Computed values

Co4PdNi in P3m1, (11-20) surface, 6.3 Å film / r²SCAN / work function φ: 4.49 eV
Zn6SSe5 in Pmm2 / HISS / calculated largest energy gap near the Fermi level: 2.935 eV / calculated energy gap between occupied and unoccupied states: 2.935 eV
FrYO2 in P63/mmc / HSE / calculated largest energy gap near the Fermi level: 3.980 eV / calculated energy gap between occupied and unoccupied states: 3.980 eV
Y10In3Te3 in P-62m, S_Te center, 1 in 6 / GGA-PBEsol / energy of substitution: -0.31 eV
half-Heusler YbPdBi, (110) surface, 11.7 Å film / HSE03 (remark: doubtful: it includes the strain energy of another functional's geometry) / specific surface energy: 0.72 J/m²
Ru2O5 in C2/m, (100) surface, 7.7 Å film / r²SCAN+SOC / work function φ: 5.66 eV
NbAuSe2 in P63/mmc / vdW-DF3-opt2 (remark: doubtful: it includes the strain energy of another functional's geometry) / formation energy from the elements: -0.58 eV atom⁻¹
YCuS2 in Pnma / HSE / formation energy from the elements: -1.60 eV atom⁻¹
Ba2Pt6BSb in R-3m, neutral Ba_i center, 30-atom cell, from the pure elements / r²SCAN+SOC (remark: doubtful: it includes the strain energy of another functional's geometry) / formation enthalpy: 1.29 eV
ordered Ga0.875Al0.125P in Pm, neutral V_P center (site 4 of 6), 32-atom cell / PBE0 / calculated largest energy gap near the Fermi level: 1.104 eV / calculated energy gap between occupied and unoccupied states: 1.060 eV / cell spin magnetic moment: 1 μB / maximum atom-resolved spin moment: 0.165 μB
Ba2MgF6 in P-3m1 / SevenNet-0 (machine-learned potential) / bulk modulus B_0: 69 GPa
In5GaAs2Sb4 in Pm, P_Sb center (site 4 of 4), 1 in 8 / GGA-PBEsol / N(E) within ~0.4 eV of E_F: 0.479 states/eV per atom